r2SCAN+rVV10 run on PdIrGe2 (Pmc21) finished: calculated band-gap energy = 0.00 eV
r2SCAN+D3(BJ) run on Pb₃Hg₃S₄Se₂ (P3m1) finished: calculated band-gap energy = 0.44 eV